Relaxed structures from a DFT study of interstitial O at the Si core of the Frank partial of vacancy type in SiC (P63mc)

They can include metastable forms and reference structures, such as a clean host or a free molecule. Learned potentials proposed many of the starting structures, and made any amorphous part.

The defect in the dipole's cell (C360OSi360, charge +1, net moment 1 μB), relaxed in r2SCAN:
721
Lattice="15.9459 -19.0004 0.0069 16.0182 19.0004 0.1043 0 0 12.3107" pbc="T T T"
Si 19.473 -8.436 0.047
C 14.193 -6.487 0.048
C 19.479 -6.549 0.066
Si 15.979 -5.93 0.064
Si 21.233 -5.872 0.07
C 16.025 -4.06 0.097
C 21.248 -4.009 0.084
C 10.706 -3.707 0.065
Si 17.786 -3.439 0.101
Si 12.545 -3.336 0.098
Si 22.985 -3.341 0.071
C 17.86 -1.566 0.137
C 23.067 -1.48 0.083
Si 16.121 -0.936 0.149
Si 21.311 -0.927 0.15
C 8.988 2.865 0.118
C 19.501 3.422 0.135
Si 21.257 3.985 0.123
Si 16.03 4.057 0.142
C 10.689 5.604 0.114
Si 7.12 5.746 0.066
C 21.282 5.846 0.095
C 16.011 5.93 0.116
Si 12.458 6.373 0.115
Si 17.77 6.572 0.107
C 7.128 7.654 0.065
C 12.47 8.251 0.096
C 17.77 8.464 0.088
Si 10.661 8.677 0.087
Si 15.993 9.077 0.089
C 10.665 10.56 0.07
C 12.686 -1.511 0.178
Si 10.976 -0.87 0.23
C 16.121 0.929 0.179
C 21.349 0.918 0.222
Si 14.385 1.55 0.198
Si 19.564 1.555 0.183
C 14.293 3.41 0.155
Si 10.733 3.745 0.151
C 11.04 0.918 0.288
Si 9.22 1.024 0.396
Si 6.357 0.232 1.226
C 7.997 -3.316 1.408
Si 4.459 -2.304 1.425
C 4.495 -0.356 1.353
Si 0.811 0.327 1.447
C 25.344 0.407 1.397
C 16.793 -16.75 1.482
C 18.623 -14.198 1.524
C 13.242 -14.032 1.51
Si 15.041 -13.482 1.521
Si 20.411 -13.516 1.55
C 15.045 -11.567 1.546
C 9.733 -11.093 1.523
Si 13.29 -10.816 1.541
C 7.945 -8.384 1.503
Si 11.514 -8.144 1.54
C 6.164 -5.672 1.479
Si 7.969 -5.221 1.464
C 2.63 -2.9 1.455
Si 24.225 -1.129 1.53
C 6.351 2.286 1.482
Si 2.674 2.881 1.477
C 20.404 -11.586 1.574
Si 18.611 -10.995 1.563
C 18.599 -9.096 1.58
C 13.266 -8.927 1.556
C 23.926 -8.748 1.601
Si 16.83 -8.456 1.576
Si 22.119 -8.309 1.595
C 16.842 -6.568 1.6
C 22.118 -6.441 1.607
C 11.517 -6.264 1.556
Si 18.608 -5.939 1.608
Si 13.337 -5.831 1.589
Si 23.868 -5.725 1.605
C 18.642 -4.066 1.632
C 13.394 -3.983 1.633
C 23.847 -3.908 1.602
Si 15.176 -3.419 1.642
Si 20.389 -3.409 1.633
Si 9.815 -3.01 1.607
Si 25.499 -2.998 1.587
C 29.126 -2.94 1.594
C 30.925 -0.305 1.576
Si 27.259 0.519 1.553
C 27.387 2.525 1.585
Si 29.21 3.036 1.596
Si 8.039 3.308 1.632
Si 23.89 3.803 1.594
C 8.03 5.218 1.618
C 23.94 5.646 1.592
C 18.643 5.931 1.647
Si 25.758 6.016 1.615
Si 9.778 6.095 1.645
Si 20.417 6.508 1.633
C 9.798 7.979 1.628
Si 7.984 8.372 1.606
C 15.125 8.421 1.632
C 20.42 8.39 1.618
Si 23.995 8.729 1.611
Si 13.331 8.937 1.631
Si 18.656 9.078 1.622
C 13.323 10.837 1.612
C 18.644 10.977 1.608
Si 11.515 11.287 1.609
Si 22.203 11.419 1.603
Si 16.86 11.632 1.608
C 11.505 13.202 1.603
C 16.843 13.556 1.592
Si 13.226 14.077 1.597
Si 18.641 14.174 1.583
Si 14.989 16.752 1.577
C 15.269 -1.555 1.685
C 20.464 -1.544 1.678
Si 13.542 -0.916 1.714
Si 18.713 -0.939 1.68
C 13.564 0.926 1.745
C 18.714 0.928 1.712
Si 16.964 1.563 1.707
C 11.678 3.321 1.701
C 16.899 3.438 1.681
C 22.106 3.356 1.669
Si 13.408 3.989 1.689
Si 18.643 4.056 1.672
C 13.372 5.84 1.658
Si 15.125 6.536 1.651
C 9.946 -1.179 1.798
Si 11.824 1.506 1.801
Si 22.195 1.512 1.841
C 8.761 -0.069 2.044
C 7.281 -0.559 2.613
Si 7.18 -2.509 2.903
Si 3.573 0.307 2.928
Si 24.489 1.266 2.852
C 14.051 -16.69 3.025
Si 15.885 -16.094 3.027
Si 8.847 -7.845 3.042
C 8.831 -5.948 3.02
Si 5.313 -4.945 3.011
C 5.346 -3.002 2.973
C 1.727 -0.323 2.974
C 3.591 2.239 3.007
Si 5.408 2.909 3.03
C 15.918 -14.17 3.055
Si 17.719 -13.554 3.067
Si 12.388 -13.292 3.054
C 17.719 -11.636 3.095
C 12.386 -11.381 3.074
Si 15.946 -10.967 3.09
Si 21.266 -10.886 3.122
Si 10.639 -10.564 3.065
C 15.936 -9.073 3.109
C 21.253 -8.998 3.129
C 10.6 -8.675 3.073
Si 14.178 -8.364 3.102
Si 19.473 -8.436 3.125
Si 24.801 -8.048 3.144
C 14.194 -6.487 3.126
C 19.48 -6.547 3.144
C 24.803 -6.176 3.142
Si 15.979 -5.93 3.142
Si 21.235 -5.87 3.148
Si 10.659 -5.57 3.095
Si 26.523 -5.275 3.142
C 10.706 -3.707 3.143
Si 22.991 -3.325 3.136
C 26.493 -3.337 3.134
Si 28.167 -2.342 3.126
C 23.16 -1.422 3.11
C 28.089 -0.272 3.099
Si 29.983 0.358 3.11
C 24.71 3.085 3.103
Si 26.554 3.33 3.133
C 5.385 4.872 3.082
C 26.606 5.249 3.145
Si 7.12 5.746 3.144
Si 23.075 6.332 3.14
C 7.128 7.653 3.142
C 23.078 8.205 3.147
C 10.665 10.558 3.147
C 21.305 10.849 3.143
C 15.977 10.981 3.15
Si 14.178 11.548 3.149
Si 19.539 11.588 3.143
C 14.152 13.491 3.137
C 19.529 13.508 3.125
Si 15.933 14.186 3.13
C 15.909 16.117 3.117
Si 17.734 16.751 3.099
C 16.026 -4.06 3.174
C 21.252 -4 3.163
Si 17.787 -3.439 3.177
Si 12.544 -3.336 3.176
C 17.859 -1.566 3.212
Si 16.121 -0.936 3.224
Si 21.354 -0.917 3.209
C 16.125 0.93 3.246
C 8.988 2.865 3.196
C 14.293 3.41 3.23
C 19.495 3.422 3.214
Si 10.732 3.745 3.228
Si 21.249 3.992 3.203
Si 16.029 4.057 3.216
C 10.689 5.604 3.191
C 16.01 5.93 3.192
C 21.278 5.851 3.173
Si 12.458 6.373 3.193
Si 17.769 6.573 3.182
C 12.47 8.251 3.173
C 17.77 8.464 3.164
Si 10.661 8.676 3.165
Si 21.322 8.96 3.153
Si 15.993 9.077 3.166
C 12.684 -1.511 3.254
Si 10.975 -0.869 3.307
C 21.282 0.915 3.333
Si 14.386 1.55 3.27
Si 19.54 1.552 3.268
C 11.039 0.918 3.365
Si 9.22 1.024 3.473
Si 6.357 0.232 4.304
C 4.495 -0.356 4.432
Si 7.969 -5.222 4.542
C 7.997 -3.316 4.486
C 2.63 -2.901 4.533
Si 4.459 -2.305 4.503
Si 0.795 0.325 4.523
C 25.259 0.454 4.465
C 16.786 -16.752 4.56
C 18.62 -14.2 4.602
C 13.235 -14.037 4.588
Si 15.035 -13.486 4.598
Si 20.41 -13.518 4.628
C 15.043 -11.569 4.623
C 9.731 -11.097 4.6
Si 18.61 -10.996 4.641
Si 13.288 -10.82 4.618
C 13.265 -8.93 4.634
C 7.945 -8.383 4.58
Si 11.514 -8.144 4.618
C 11.517 -6.264 4.634
C 6.164 -5.672 4.557
Si 24.224 -1.112 4.63
C 30.895 -0.306 4.649
Si 27.188 0.532 4.604
C 6.351 2.285 4.56
Si 2.67 2.879 4.554
C 20.403 -11.589 4.653
C 18.598 -9.097 4.658
C 23.925 -8.751 4.68
Si 16.83 -8.457 4.654
Si 22.119 -8.31 4.672
C 16.842 -6.568 4.678
C 22.117 -6.44 4.684
Si 18.607 -5.939 4.686
Si 13.336 -5.831 4.667
Si 23.865 -5.718 4.679
C 18.642 -4.065 4.71
C 13.393 -3.983 4.71
C 23.842 -3.896 4.677
Si 15.175 -3.418 4.718
Si 20.391 -3.408 4.708
Si 9.815 -3.01 4.685
Si 25.495 -2.982 4.678
C 29.109 -2.934 4.669
C 20.483 -1.546 4.738
Si 18.719 -0.939 4.749
C 27.368 2.52 4.661
Si 29.192 3.029 4.67
Si 8.039 3.307 4.71
C 22.088 3.362 4.749
Si 23.875 3.797 4.657
Si 18.633 4.059 4.746
C 8.03 5.218 4.696
C 23.934 5.644 4.668
C 13.372 5.84 4.735
C 18.639 5.934 4.723
Si 25.754 6.007 4.687
Si 9.778 6.094 4.723
Si 15.125 6.536 4.728
Si 20.411 6.517 4.707
C 9.798 7.978 4.706
Si 7.983 8.37 4.684
C 15.125 8.422 4.709
C 20.417 8.396 4.694
Si 23.995 8.729 4.687
Si 13.33 8.938 4.708
Si 18.655 9.08 4.699
C 13.321 10.839 4.69
C 18.643 10.978 4.685
Si 11.512 11.293 4.684
Si 22.202 11.419 4.68
Si 16.86 11.633 4.685
C 11.497 13.213 4.674
C 16.843 13.556 4.67
Si 13.219 14.084 4.672
Si 18.641 14.174 4.661
Si 14.974 16.754 4.653
C 15.265 -1.554 4.759
Si 13.54 -0.915 4.79
C 13.563 0.927 4.819
C 18.683 0.926 4.79
Si 16.947 1.563 4.784
C 11.678 3.321 4.777
C 16.891 3.439 4.757
Si 13.408 3.989 4.765
C 9.947 -1.178 4.876
Si 11.824 1.507 4.877
Si 22.152 1.518 4.921
C 8.762 -0.068 5.122
C 7.282 -0.559 5.691
Si 24.454 1.269 5.948
Si 7.181 -2.509 5.981
C 1.719 -0.324 6.048
Si 3.57 0.307 6.004
C 14.04 -16.691 6.101
Si 15.877 -16.096 6.103
C 15.915 -14.172 6.132
Si 17.716 -13.555 6.144
Si 12.382 -13.296 6.129
Si 10.638 -10.566 6.141
Si 8.846 -7.846 6.12
C 8.831 -5.948 6.098
Si 5.314 -4.946 6.089
C 5.346 -3.002 6.051
C 3.589 2.238 6.084
Si 5.408 2.908 6.107
C 17.718 -11.637 6.173
C 12.384 -11.384 6.152
Si 15.944 -10.969 6.167
Si 21.266 -10.887 6.2
C 15.935 -9.074 6.186
C 21.252 -8.998 6.206
C 10.6 -8.676 6.15
Si 14.178 -8.365 6.179
Si 19.473 -8.437 6.202
Si 24.8 -8.048 6.219
C 14.193 -6.488 6.203
C 19.479 -6.548 6.222
C 24.802 -6.177 6.216
Si 15.978 -5.931 6.219
Si 21.233 -5.872 6.225
Si 10.659 -5.57 6.173
Si 26.521 -5.276 6.218
C 21.248 -4.004 6.241
C 10.706 -3.707 6.22
Si 22.985 -3.325 6.214
C 26.486 -3.34 6.22
Si 28.15 -2.336 6.203
C 23.144 -1.424 6.196
C 28.034 -0.267 6.178
Si 29.953 0.359 6.184
C 24.69 3.088 6.181
Si 26.538 3.326 6.202
C 5.385 4.871 6.159
C 26.6 5.246 6.223
Si 7.12 5.745 6.222
C 21.27 5.865 6.245
Si 23.07 6.341 6.212
C 7.128 7.653 6.221
C 23.076 8.211 6.223
C 17.77 8.466 6.242
Si 10.661 8.675 6.242
Si 21.32 8.962 6.23
Si 15.992 9.078 6.244
C 10.665 10.557 6.222
C 21.304 10.85 6.221
C 15.976 10.981 6.227
Si 14.177 11.549 6.225
Si 19.539 11.589 6.221
C 14.15 13.493 6.211
C 19.529 13.508 6.203
Si 15.932 14.187 6.206
C 15.904 16.118 6.191
Si 17.731 16.751 6.175
C 16.024 -4.061 6.251
Si 17.784 -3.441 6.253
Si 12.545 -3.335 6.253
C 17.852 -1.567 6.277
C 12.686 -1.51 6.333
Si 16.115 -0.935 6.296
Si 21.339 -0.921 6.282
C 16.11 0.93 6.323
Si 14.378 1.551 6.347
Si 19.503 1.555 6.336
C 8.989 2.865 6.274
C 14.289 3.41 6.308
C 19.479 3.426 6.288
Si 10.733 3.745 6.306
Si 21.228 4.012 6.271
Si 16.026 4.058 6.294
C 10.69 5.603 6.269
C 16.01 5.931 6.269
Si 12.459 6.372 6.27
Si 17.768 6.574 6.26
C 12.47 8.25 6.251
Si 10.976 -0.869 6.385
C 11.041 0.919 6.443
C 21.234 0.913 6.396
Si 9.222 1.024 6.551
Si 6.358 0.231 7.381
C 4.495 -0.356 7.507
C 16.786 -16.752 7.635
C 6.165 -5.673 7.635
Si 7.969 -5.222 7.619
C 7.997 -3.316 7.563
C 2.629 -2.901 7.609
Si 4.459 -2.305 7.579
Si 0.794 0.327 7.597
C 25.21 0.454 7.615
C 6.351 2.285 7.637
Si 2.671 2.88 7.63
C 18.62 -14.199 7.679
C 13.232 -14.038 7.666
Si 15.034 -13.486 7.674
Si 20.41 -13.517 7.705
C 15.042 -11.57 7.701
C 20.403 -11.587 7.731
C 9.732 -11.096 7.677
Si 18.61 -10.996 7.718
Si 13.287 -10.82 7.694
C 18.598 -9.097 7.735
C 13.265 -8.93 7.711
Si 16.829 -8.457 7.731
C 7.945 -8.385 7.658
Si 22.118 -8.31 7.75
Si 11.513 -8.145 7.695
C 11.517 -6.264 7.712
Si 13.336 -5.831 7.744
C 29.11 -2.93 7.742
Si 24.196 -1.126 7.728
C 30.886 -0.305 7.72
Si 27.152 0.543 7.707
C 27.359 2.519 7.736
Si 29.187 3.029 7.744
Si 23.857 3.827 7.717
C 23.927 5.663 7.741
C 11.503 13.201 7.743
C 16.843 13.556 7.747
Si 13.22 14.081 7.746
Si 18.641 14.174 7.738
Si 14.974 16.753 7.728
C 23.926 -8.749 7.758
C 16.84 -6.569 7.755
C 22.116 -6.442 7.762
Si 18.605 -5.942 7.764
Si 23.865 -5.725 7.753
C 18.636 -4.069 7.788
C 13.394 -3.982 7.788
C 23.84 -3.907 7.752
Si 15.176 -3.418 7.796
Si 20.381 -3.415 7.783
Si 9.815 -3.01 7.763
Si 25.489 -2.992 7.765
C 15.269 -1.553 7.839
C 20.439 -1.555 7.792
Si 18.692 -0.938 7.816
Si 8.039 3.307 7.787
C 16.886 3.441 7.836
C 22.063 3.397 7.808
Si 13.408 3.989 7.844
Si 18.629 4.063 7.825
C 8.031 5.218 7.773
C 13.373 5.84 7.813
C 18.639 5.936 7.802
Si 25.752 6.009 7.762
Si 9.778 6.095 7.8
Si 15.126 6.535 7.807
Si 20.411 6.517 7.788
C 9.798 7.979 7.783
Si 7.983 8.371 7.761
C 15.126 8.421 7.787
C 20.418 8.396 7.774
Si 23.994 8.727 7.766
Si 13.332 8.936 7.786
Si 18.655 9.08 7.778
C 13.323 10.836 7.766
C 18.643 10.978 7.763
Si 11.515 11.286 7.757
Si 22.202 11.418 7.759
Si 16.86 11.633 7.762
Si 13.543 -0.915 7.869
C 13.564 0.927 7.901
C 18.656 0.928 7.862
Si 16.93 1.565 7.86
Si 22.069 1.553 7.94
C 11.678 3.321 7.856
C 9.947 -1.178 7.954
Si 11.825 1.507 7.957
C 8.763 -0.068 8.2
C 7.282 -0.559 8.768
Si 24.234 1.366 8.929
C 5.346 -3.002 9.128
Si 7.181 -2.509 9.058
C 1.723 -0.324 9.121
Si 3.572 0.307 9.079
C 14.049 -16.685 9.176
Si 15.888 -16.091 9.179
C 15.918 -14.169 9.209
Si 17.719 -13.553 9.221
Si 12.383 -13.292 9.206
C 12.384 -11.382 9.23
Si 15.945 -10.967 9.243
Si 10.638 -10.564 9.219
C 10.6 -8.676 9.228
Si 8.846 -7.846 9.197
C 8.831 -5.948 9.176
Si 5.313 -4.946 9.167
C 23.041 -1.479 9.226
C 3.59 2.238 9.16
Si 5.409 2.909 9.184
C 24.689 3.119 9.23
C 5.386 4.872 9.236
C 17.719 -11.636 9.25
Si 21.267 -10.884 9.278
C 15.935 -9.073 9.263
C 21.254 -8.994 9.286
Si 14.178 -8.364 9.256
Si 19.473 -8.437 9.281
Si 24.799 -8.046 9.299
C 19.478 -6.55 9.301
C 14.193 -6.488 9.281
C 24.803 -6.172 9.295
Si 15.978 -5.93 9.297
Si 21.231 -5.873 9.303
Si 10.659 -5.57 9.25
Si 26.533 -5.3 9.287
C 16.024 -4.06 9.33
C 21.242 -4.011 9.32
C 10.707 -3.707 9.298
Si 17.785 -3.439 9.333
C 26.51 -3.376 9.285
Si 12.545 -3.335 9.331
Si 22.975 -3.339 9.28
Si 28.163 -2.353 9.283
Si 21.27 -0.927 9.323
C 28.033 -0.255 9.269
Si 29.983 0.37 9.263
Si 26.531 3.331 9.258
C 26.602 5.247 9.302
C 10.69 5.604 9.347
Si 7.12 5.746 9.299
C 16.011 5.93 9.349
C 21.272 5.861 9.332
Si 23.073 6.334 9.298
Si 12.458 6.372 9.348
Si 17.769 6.573 9.341
C 7.128 7.654 9.298
C 23.078 8.206 9.305
C 12.47 8.251 9.329
C 17.77 8.465 9.321
Si 10.661 8.676 9.319
Si 21.321 8.96 9.311
Si 15.993 9.077 9.322
C 10.665 10.559 9.3
C 21.305 10.849 9.3
C 15.977 10.98 9.305
Si 14.178 11.546 9.302
Si 19.539 11.588 9.299
C 14.15 13.49 9.287
C 19.529 13.508 9.28
Si 15.932 14.185 9.282
C 15.906 16.117 9.265
Si 17.733 16.751 9.25
C 17.857 -1.565 9.364
C 12.687 -1.51 9.411
Si 16.119 -0.934 9.38
C 16.118 0.931 9.411
C 21.188 0.913 9.432
Si 14.382 1.551 9.431
Si 19.479 1.558 9.403
C 8.989 2.865 9.352
C 14.291 3.41 9.388
C 19.479 3.428 9.368
Si 10.733 3.745 9.384
Si 21.234 4.007 9.353
Si 16.027 4.058 9.375
Si 10.977 -0.869 9.463
C 11.041 0.919 9.522
Si 9.221 1.024 9.629
Si 6.358 0.232 10.458
C 7.997 -3.316 10.641
C 4.495 -0.356 10.584
C 16.791 -16.75 10.712
C 13.242 -14.027 10.744
C 7.945 -8.384 10.736
C 6.164 -5.672 10.712
Si 7.969 -5.222 10.697
C 2.63 -2.9 10.686
Si 4.459 -2.304 10.657
Si 0.807 0.327 10.672
C 23.84 0.835 10.715
C 6.351 2.286 10.714
Si 2.674 2.881 10.708
C 18.622 -14.198 10.757
Si 15.045 -13.48 10.752
Si 20.411 -13.517 10.782
C 15.045 -11.566 10.778
C 20.403 -11.587 10.808
C 9.731 -11.097 10.755
Si 18.61 -10.995 10.796
Si 13.29 -10.816 10.771
C 18.598 -9.097 10.813
C 13.266 -8.928 10.788
C 23.927 -8.749 10.835
Si 16.829 -8.457 10.809
Si 22.125 -8.3 10.828
Si 11.514 -8.144 10.773
C 16.841 -6.568 10.833
C 22.131 -6.422 10.839
C 11.517 -6.264 10.789
Si 18.605 -5.94 10.841
Si 13.337 -5.831 10.822
Si 23.884 -5.689 10.833
C 23.889 -3.835 10.83
Si 9.815 -3.01 10.841
Si 25.59 -3.017 10.831
C 29.121 -2.94 10.819
O 25.384 -1.376 10.816
Si 23.794 -0.948 10.793
C 30.91 -0.303 10.796
C 27.381 2.557 10.814
Si 29.227 3.049 10.822
Si 23.881 3.792 10.806
C 23.934 5.638 10.831
Si 25.754 6.01 10.84
Si 7.983 8.371 10.839
Si 23.995 8.729 10.844
C 13.324 10.835 10.845
C 18.643 10.977 10.841
Si 11.516 11.285 10.838
Si 22.202 11.419 10.837
Si 16.86 11.632 10.84
C 11.503 13.198 10.828
C 16.843 13.556 10.824
Si 13.225 14.074 10.825
Si 18.641 14.174 10.816
Si 14.985 16.752 10.804
C 18.638 -4.066 10.866
C 13.394 -3.982 10.866
Si 15.176 -3.418 10.875
Si 20.385 -3.411 10.865
C 15.27 -1.554 10.919
C 20.462 -1.544 10.897
Si 13.543 -0.915 10.948
Si 18.706 -0.938 10.909
Si 27.396 0.587 10.866
Si 22.091 1.503 10.936
Si 8.039 3.308 10.865
C 11.678 3.321 10.934
C 22.096 3.346 10.885
C 16.893 3.439 10.917
Si 13.408 3.989 10.923
Si 18.636 4.059 10.908
C 8.03 5.218 10.851
C 13.372 5.84 10.892
C 18.641 5.933 10.883
Si 9.778 6.095 10.878
Si 15.126 6.535 10.885
Si 20.414 6.513 10.871
C 9.798 7.98 10.861
C 15.126 8.421 10.865
C 20.419 8.393 10.854
Si 13.332 8.936 10.864
Si 18.656 9.079 10.856
C 9.947 -1.178 11.031
C 13.564 0.926 10.981
C 18.69 0.929 10.96
Si 11.825 1.507 11.035
Si 16.949 1.563 10.951
C 8.762 -0.069 11.277
C 7.282 -0.559 11.845
Si 7.18 -2.509 12.136
Si 24.89 1.305 12.135
Si 5.313 -4.945 12.244
C 5.346 -3.002 12.206
C 1.727 -0.323 12.201
Si 3.574 0.307 12.158
C 3.591 2.239 12.239
C 14.06 -16.684 12.256
Si 15.894 -16.089 12.259
C 15.922 -14.167 12.287
Si 17.722 -13.551 12.3
Si 12.398 -13.28 12.288
C 17.72 -11.635 12.328
C 12.389 -11.375 12.307
Si 15.947 -10.966 12.323
Si 10.639 -10.563 12.297
C 15.936 -9.072 12.342
C 10.6 -8.675 12.305
Si 14.178 -8.364 12.334
Si 8.847 -7.845 12.275
C 8.831 -5.948 12.253
Si 10.659 -5.57 12.328
Si 5.409 2.909 12.262
C 24.728 3.097 12.348
C 5.386 4.872 12.314
C 15.909 16.117 12.345
Si 17.735 16.751 12.329
Si 21.267 -10.884 12.354
C 21.254 -8.993 12.359
Si 24.8 -8.045 12.373
C 24.805 -6.17 12.372
Si 26.538 -5.297 12.381
C 26.521 -3.369 12.374
Si 28.193 -2.36 12.364
C 28.159 -0.273 12.363
Si 30.027 0.362 12.352
Si 26.585 3.378 12.38
C 26.615 5.271 12.381
Si 23.077 6.332 12.375
C 23.079 8.205 12.381
Si 21.323 8.96 12.388
C 21.305 10.849 12.378
C 15.977 10.98 12.383
Si 14.178 11.546 12.381
Si 19.54 11.588 12.376
C 14.151 13.489 12.367
C 19.529 13.508 12.358
Si 15.934 14.185 12.361
